Cd3Mg2S4Se (R3m), biaxially strained by +1.5% in the (10-10) plane, cell otherwise fixed by DFT (r2SCAN) -> ΔE vs. the undeformed cell 4.470 meV atom⁻¹, mean in-plane stress (negative in compression) 1.853 GPa
Al2AsBP2 (P3m1), -1% (10-10) biaxial strain by PET-MAD-S 1.6+D3(BJ) (machine-learned potential) -> ΔE vs. the undeformed cell 2.556 meV atom⁻¹, mean in-plane stress (negative in compression) -2.252 GPa
hcp Ag (P63/mmc), -1% biaxial strain in the (11-20) plane by PET-OMat-S (machine-learned potential) -> ΔE vs. the undeformed cell 1.144 meV atom⁻¹, mean in-plane stress (negative in compression) -1.018 GPa
Mg2PbS3 (P-3m1), +2% biaxial strain in the (0001) plane by PET-OMAD-S (machine-learned potential) -> ΔE vs. the undeformed cell 6.070 meV atom⁻¹, mean in-plane stress (negative in compression) 2.326 GPa
C6Si5Sn (P3m1), -1.6% (0001) biaxial strain by GFN1-xTB (tight binding) -> ΔE vs. the undeformed cell 9.475 meV atom⁻¹, mean in-plane stress (negative in compression) -8.383 GPa
CdSe3TeZn3 (Cm), +1.5% axial strain in the [001] direction by MACE-MPA-0 (machine-learned potential) -> ΔE vs. the undeformed cell 0.926 meV atom⁻¹, σ_uniaxial (tensile > 0) 0.754 GPa
Ge3Si5 (R3m), -1.6% axial strain in the [0001] direction by PET-OMAD-S (machine-learned potential) -> ΔE vs. the undeformed cell 2.418 meV atom⁻¹, σ_uniaxial (tensile > 0) -2.290 GPa
barium telluride (BaTe) (Pm-3m), -1% (001) biaxial strain by PET-OMAD-S (machine-learned potential) -> ΔE vs. the undeformed cell 2.010 meV atom⁻¹, mean in-plane stress (negative in compression) -0.889 GPa
Au2C2N2OS (Pm), +3% (001) biaxial strain by r2SCAN+D3(BJ) -> ΔE vs. the undeformed cell 1.496 meV atom⁻¹, mean in-plane stress (negative in compression) 0.401 GPa
CdMgSTe (Pmm2), -0.75% (100) biaxial strain by TM -> ΔE vs. the undeformed cell 0.723 meV atom⁻¹, mean in-plane stress (negative in compression) -0.500 GPa
magnesium cadmium mercury selenide (MgCd2Hg2Se5) (I-4m2), -2.4% axial strain in the [110] direction by DFT (r2SCAN) -> ΔE vs. the undeformed cell 1.182 meV atom⁻¹, σ_uniaxial (tensile > 0) -0.530 GPa
C4GePb2Si2Sn (P1), -0.5% axial strain in the [001] direction by DFT (r2SCAN) -> ΔE vs. the undeformed cell 0.273 meV atom⁻¹, σ_uniaxial (tensile > 0) -1.085 GPa
magnesium lead tin sulfide (MgPb2SnS4) (P2/m), +2.4% axial strain in the [100] direction by SCAN -> ΔE vs. the undeformed cell 2.734 meV atom⁻¹, σ_uniaxial (tensile > 0) 1.603 GPa
Mg2O4Si (P-3m1), -1.2% axial strain in the [1-100] direction by DFT (r2SCAN) -> ΔE vs. the undeformed cell 0.708 meV atom⁻¹, σ_uniaxial (tensile > 0) -1.842 GPa
K3MoNaO8W (P3m1), +1% [11-20] uniaxial strain, lateral dimensions fixed by DFT (r2SCAN) -> ΔE vs. the undeformed cell 0.268 meV atom⁻¹, σ_uniaxial (tensile > 0) 0.503 GPa
15R-SZn, +3% (0001) biaxial strain by DFT (r2SCAN) -> ΔE vs. the undeformed cell 16.73 meV atom⁻¹, mean in-plane stress (negative in compression) 4.369 GPa
Cr2Mn intermetallic (Cmcm), +0.8% (010) biaxial strain by MEAM (force field) -> ΔE vs. the undeformed cell 1.408 meV atom⁻¹, mean in-plane stress (negative in compression) 2.310 GPa
barium strontium calcium selenide (BaSr2CaSe4) (Cmmm), biaxially strained by +1.5% in the (010) plane, cell otherwise fixed by PET-OMAD-S (machine-learned potential) -> ΔE vs. the undeformed cell 4.474 meV atom⁻¹, mean in-plane stress (negative in compression) 1.540 GPa
Ge3Si2Sn (P3m1), -1% (0001) biaxial strain by MS0 -> ΔE vs. the undeformed cell 3.254 meV atom⁻¹, mean in-plane stress (negative in compression) -2.013 GPa
GaAl2N3 (Immm), -1.5% biaxial strain in the (010) plane by DFT-PBEsol -> ΔE vs. the undeformed cell 5.948 meV atom⁻¹, mean in-plane stress (negative in compression) -7.240 GPa
Al3As3In2P2 (R3m), -1% (0001) biaxial strain by SevenNet-l3i5 (machine-learned potential) -> ΔE vs. the undeformed cell 1.993 meV atom⁻¹, mean in-plane stress (negative in compression) -1.297 GPa
Zn4S2SeTe (Pm), -1.6% uniaxial strain along [100] by DFT (r2SCAN) -> ΔE vs. the undeformed cell 2.040 meV atom⁻¹, σ_uniaxial (tensile > 0) -1.817 GPa
In7Sn2 (P-31m), -0.8% biaxial strain in the (11-20) plane by HSE12s -> ΔE vs. the undeformed cell 0.697 meV atom⁻¹, mean in-plane stress (negative in compression) -0.636 GPa
gallium bismuth oxide (GaBiO4) (Cmmm), +2.25% shear, axes [100] and [001] by MACE-MPA-0 (machine-learned potential) -> ΔE vs. the undeformed cell 0.900 meV atom⁻¹, stress in shear 1.030 GPa
Ga2GeRb2Si (P-6m2), biaxially strained by +3% in the (0001) plane, cell otherwise fixed by DFT (r2SCAN) -> ΔE vs. the undeformed cell 19.52 meV atom⁻¹, mean in-plane stress (negative in compression) 3.261 GPa
NaH3N3C3O3Cl (R3m), -2.25% (0001) biaxial strain by DFT (r2SCAN) -> ΔE vs. the undeformed cell 2.820 meV atom⁻¹, mean in-plane stress (negative in compression) -1.515 GPa
As4GaIn4P (R3m), biaxially strained by +4.5% in the (0001) plane, cell otherwise fixed by DFT (r2SCAN) -> ΔE vs. the undeformed cell 44.73 meV atom⁻¹, mean in-plane stress (negative in compression) 5.354 GPa
BrH2I3Tl2 (Fmm2), -1% (001) biaxial strain by DFT (LDA) -> ΔE vs. the undeformed cell 0.800 meV atom⁻¹, mean in-plane stress (negative in compression) -0.394 GPa
TiCo2Pt intermetallic (P4/mmm), -0.75% (001) biaxial strain by EAM (force field) (remark: doubtful: it relaxed to a cell whose proportions differ from the given one's by over 8%) -> ΔE vs. the undeformed cell 0.658 meV atom⁻¹, mean in-plane stress (negative in compression) -1.068 GPa
AgCuMgSnTe4 (I-4), +2% [001] uniaxial strain, lateral dimensions fixed by DFT (LDA) -> ΔE vs. the undeformed cell 2.313 meV atom⁻¹, σ_uniaxial (tensile > 0) 1.213 GPa
AgSScSe (Cm), -1% (010) biaxial strain by MACE-MPA-0 (machine-learned potential) -> ΔE vs. the undeformed cell 1.286 meV atom⁻¹, mean in-plane stress (negative in compression) -0.985 GPa
La4S2TeSeH4 (C2/m), +2.4% biaxial strain in the (001) plane, other dimensions held by DFT-PBEsol -> ΔE vs. the undeformed cell 12.24 meV atom⁻¹, mean in-plane stress (negative in compression) 4.091 GPa